With DFT-PBEsol, we obtain for Cr<sub>2</sub>SrKRbO<sub>8</sub> [R3m, #160] ((0001) in-plane biaxial strain of +1.5%) a V/N of 16 Å3/atom.
Calculations on Al<sub>3</sub>Mn<sub>4</sub>Ta [P4/mmm, #123] with DFT-PBEsol (remark: doubtful: the cell is unstable against strain in DFT) yield a VRH shear modulus G of 82.60 GPa, a polycrystalline Young's modulus (Hill) of 215.1 GPa, an elastic stiffness coefficient c<sub>11</sub> of 256.6 GPa, an elastic stiffness coefficient c<sub>12</sub> of 156.5 GPa, an elastic stiffness coefficient c<sub>13</sub> of 136.2 GPa and an elastic stiffness coefficient c<sub>33</sub> of 259.6 GPa.
Calculations on ZnCd<sub>5</sub>S<sub>3</sub>Se<sub>3</sub> [P3m1, #156] ((10-10) in-plane biaxial strain of -2.25%) with DFT-PBEsol yield a m<sub>h</sub>* (harmonic average over directions) of 0.233 m_e, a strain-induced change in total energy of 6.819 meV atom⁻¹ and a half-trace of the in-plane stress tensor (compression negative) of -1.769 GPa.
Calculations on TaTe<sub>2</sub> [Pa-3, #205] with PET-MAD-S 1.6 (machine-learned potential) (remark: doubtful: it includes the strain energy of another functional's geometry) yield an energy difference ΔE with respect to the octahedral 1T phase of 374.3 meV atom⁻¹.